First-principles data

## GeSi$_{3}$ (P3m1), -2.4% equibiaxial strain in (0001)
RPBE results
remark: doubtful: the gap is so narrow that the bands may be crossed or inverted
calculated lowest direct bandgap: 0.811 eV

## TaNbV$_{2}$O$_{10}$ (Pm), [010] axis strained by +2%, remaining dimensions unchanged
DFT-PBE results
nearest-neighbor distance averaged over all atoms: 1.798 Å
distance from tantalum to the closest atom in its first coordination shell: 1.838 Å
longest Ta–neighbour distance in the first coordination sphere: 2.234 Å

## NaCrO2 (C2/m)
DFT-PBE results
mass per unit volume: 4.266 g/cc
nearest-neighbor distance averaged over all atoms: 2.112 Å
unit-cell parameter a: 5.136 Å
b: 3.018 Å
lattice constant c: 5.652 Å
∠(a, c) of the conventional cell: 108.0 deg

## LaYNb$_{2}$O$_{8}$ (C2), -0.5% [010] uniaxial strain
MACE-MPA-0 (machine-learned potential) results
E$_{strain}$: 0.140 meV atom⁻¹
axial stress under uniaxial loading (tensile positive): -0.679 GPa

## Au4Ag5Sb3 (P3m1)
PET-OMat-S (machine-learned potential) results
lowest zone-center optical phonon frequency (negative if imaginary): 11.43 cm^-1

## TaCrN$_{2}$ (Imm2)
PW91 results
magnetization M: 0.21 μB/atom

## lithium vanadium disulfide (LiVS$_{2}$) (P-3m1)
AM05 results
remark: not the ground state; doubtful: it relaxed to a cell whose proportions differ from the given one's by over 8%
magnetization M: 0.00 μB/atom

## TiTaAl6 (Cmmm), +3% biaxial strain in the (010) plane, other dimensions held
DFT-PBE results
near-Fermi-level density of states (DOS, window half-width ≈ 0.2 eV): 0.345 states/eV per atom
E$_{strain}$: 25.39 meV atom⁻¹
mean biaxial stress (tension positive): 8.028 GPa

## Ir$_{3}$Ga (P6$_{3}$/mmc)
LAK results
near-Fermi-level density of states (DOS, window half-width ≈ 0.2 eV): 0.781 states/eV per atom

## Ba$_{2}$Sn$_{2}$O$_{5}$S (Pmmm)
MACE-MPA-0 (machine-learned potential) results
lowest zone-center optical phonon frequency (negative if imaginary): -161.9 cm^-1

## paraelectric lithium metatantalate
HSE06@PBE results
calculated band gap: 5.30 eV
experiment: LiTaO3 (R3c): band gap 4.8 eV

## GaAl$_{2}$B$_{3}$N$_{6}$ (P3m1), at 2 GPa
DFT (LDA) results
near-Fermi-level density of states (DOS, window half-width ≈ 0.4 eV): 0.042 states/eV per atom

## Cd4TeSeS2 (Cm)
revPBE results
elastic Debye temperature θ$_{D}$: 174.2 K

## PbCdGeSe$_{4}$ (I-4)
DFT-PBEsol results
calculated lowest direct bandgap: 1.742 eV

## W$_{2}$Mo$_{2}$S$_{7}$Te (P3m1), +1.5% equibiaxial strain in (0001)
PET-OMAD-S+D3(BJ) (machine-learned potential) results
volume per atom: 17.5 Å³/atom

## tetragonal PbVO$_{3}$, AFM, alternating (001) planes
optB86b-vdW results
calculated band gap: 0.00 eV

## TiPtAl$_{2}$ (Pmn2$_{1}$), cell parameters taken from TiNiAl$_{2}$
DFT-PBEsol results
near-Fermi-level density of states (DOS, window half-width ≈ 0.2 eV): 0.645 states/eV per atom

## Ge$_{3}$Si (P2$_{1}$/m)
DFT-PBEsol results
formation enthalpy: 0.02 eV per atom

## Cu2NiSn (Fm-3m)
DFT (LDA) results
near-Fermi-level density of states (DOS, window half-width ≈ 0.2 eV): 0.400 states/eV per atom
average electron speed at the Fermi level: 7.884 10⁵ m/s

## cubic double perovskite ScPb$_{2}$SbO$_{6}$
DFT-PBEsol results
lowest zone-center optical phonon frequency (negative if imaginary): -144.2 cm^-1

## BaAlSiH (P3m1), -2.4% biaxial strain in the (0001) plane, other dimensions held
DFT-PBE results
lowest zone-center optical phonon frequency (negative if imaginary): 142.4 cm^-1

## trigonal tellurium (P3$_{1}$21), +2% (0001) biaxial strain, out-of-plane dimension fixed
PBE+D3(BJ) results
lowest zone-center optical phonon frequency (negative if imaginary): 80.28 cm^-1

## Al2AsSb (Pmm2)
DFT-PBEsol results
electron effective mass m*: 0.16 m_e

## SnGeSiN$_{4}$ (P2$_{1}$/m), -3% equibiaxial strain in (001)
revPBE+D3(BJ) results
calculated lowest direct bandgap: 2.092 eV

## rock-salt KBr (Fm-3m)
DFT-PBEsol results
mass per unit volume: 2.806 g/cc
nearest-neighbor distance averaged over all atoms: 3.278 Å
unit-cell parameter a: 6.556 Å
K-site bond length averaged over the 6 nearest neighbours: 3.278 Å
experiment: density 2.76 g/cm³ (single crystal, 300 K), a = 6.59 Å (rock salt, single crystal, X-ray diffraction)

## LiNbBr$_{3}$ (P6$_{3}$/mmc)
DFT-PBEsol results
remark: doubtful
near-Fermi-level density of states (DOS, window half-width ≈ 0.2 eV): 0.473 states/eV per atom

## Sn2SSeTe2 (C2/m)
SevenNet-0 (machine-learned potential) results
G$_{Hill}$: 8.04 GPa
Young's modulus (Voigt–Reuss–Hill average): 21.44 GPa
isotropic Poisson ratio (VRH): 0.333
polycrystalline P-wave velocity: 2.413 km/s
shear sound speed (polycrystalline): 1.207 km/s
elastic Debye temperature θ$_{D}$: 129.3 K

## In8PAs7 (I-42m)
GFN1-xTB (tight binding) results
volume per atom: 27.9 Å³/atom

## MoPtS$_{3}$Se (Pm)
DFT-PBEsol results
remark: doubtful: it includes the strain energy of another functional's geometry
formation enthalpy: -0.45 eV per atom

## Ga$_{4}$PAsSb$_{2}$ (I-4)
DFT (LDA) results
formation enthalpy: -0.22 eV per atom

## lead metastannate (PbSnO$_{3}$) (Amm2)
DFT-PBE results
mass per unit volume: 8.655 g/cc
nearest-neighbor distance averaged over all atoms: 2.124 Å
unit-cell parameter a: 4.128 Å
b: 5.864 Å
lattice constant c: 5.927 Å
Sn-site bond length averaged over the 6 nearest neighbours: 2.089 Å
experiment: PbSnO3 (phase not stated): density 8.1 g/cm³

## IrOS (P3m1)
rev-vdW-DF2 results
near-Fermi-level density of states (DOS, window half-width ≈ 0.2 eV): 0.966 states/eV per atom
average electron speed at the Fermi level: 2.104 10⁵ m/s